formula & symmetry & functional & result \\
\hline
CrRh4ZnGa2 & P4/mmm, no. 123 & r²SCAN & field gradient Vzz (Cr) 1.06 ×10²¹ V/m²; field gradient's asymmetry (Cr) 0.22; quadrupole coupling size (Cr) 3.83 MHz; highest NQR line (Cr) 1.93 MHz; field gradient Vzz (Rh) 2.70 ×10²¹ V/m²; field gradient's asymmetry (Rh) 0.61 \\
YbCd4O(BO3)3 & Cm, no. 8 & r²SCAN & sizes of spin moments (with spin-orbit coupling, Yb) 0.85 μB; net spin moment (with spin-orbit coupling) 0.91 μB per formula unit \\
WC-type zirconium monosulfide & P-6m2, no. 187 & r²SCAN & interband ε2 (3 eV) 13; interband ε2 (5 eV) 5.9 \\
Hf3Sn & I4/mmm, no. 139 & r²SCAN & resistivity times mean free path along worst axis 18.3 ×10⁻¹⁶ Ω m² \\
Ho4GaSbS9 & Aea2, no. 41 & r²SCAN & mean Bader charge (Ho) 1.98 e; mean Bader charge (Ga) 1.34 e; mean Bader charge (Sb) 1.24 e; mean Bader charge (S) -1.17 e \\
PbPaWO6 & P-31c, no. 163 & r²SCAN & sizes of spin moments (with spin-orbit coupling, Pa) 0.14 μB; sizes of spin moments (with spin-orbit coupling, W) 0.33 μB; net spin moment (with spin-orbit coupling) 0.92 μB per formula unit \\
Rh2CuIn & Fm-3m, no. 225 & r²SCAN & colour CIELAB (L*) 80; colour CIELAB (a*) -1; colour CIELAB (b*) 1; colour CIELAB (C*) 1 \\
CaGeF6 & P312, no. 149 & r²SCAN & electron density of states mass 0.68 m_e; effective density of conduction states at 300 K 1.4e+19 per cm³; distance to the next conduction band 2.78 eV; distance to the next valence band 0.00 eV \\
Cs4Np3O10 & I4/mmm, no. 139 & r²SCAN+U & volume 19 Å³ per atom \\
HfCuAu4 & C2/m, no. 12 & r²SCAN & states at Fermi level with spin-orbit coupling 0.46 per eV per atom \\
Pu2Te4O11Cl2 & P-1 & r²SCAN & electron density of states mass 11 m_e; effective density of conduction states at 300 K 9.5e+20 per cm³; distance to the next conduction band of its spin 0.00 eV; distance to the conduction bottom of the other spin 0.97 eV; hole mass 6.6 m_e; hole density of states mass 3.4 m_e \\
Ba2Pt4CuSb3 & P-4m2 & r²SCAN & density 10.7 g/cm³ \\
ScAgAu2Zn2 & P-3m1 & r²SCAN & field gradient Vzz (Zn) 5.96 ×10²¹ V/m²; field gradient's asymmetry (Zn) 0.00; quadrupole coupling size (Zn) 17.6 MHz; highest NQR line (Zn) 5.28 MHz \\
Ag2CuGeS4 & Pmn21 & r²SCAN & nearest neighbours (Ge–S) 2.24 Å; nearest neighbours (Cu–S) 2.27 Å; nearest neighbours (Ag–S) 2.51 Å \\
Y8In2Ga & C2/m & r²SCAN & electrons per atom (filled shells, Ga 4s) 1.2; band centre from the Fermi level (filled shells, Ga 4s) -6.38 eV; electrons per atom (filled shells, Ga 4p) 2.6; band centre from the Fermi level (filled shells, Ga 4p) -1.76 eV \\
AgNiF5 & C2/c, no. 15 & r²SCAN+U & mean spins with what they induce (Ni) 2 μB \\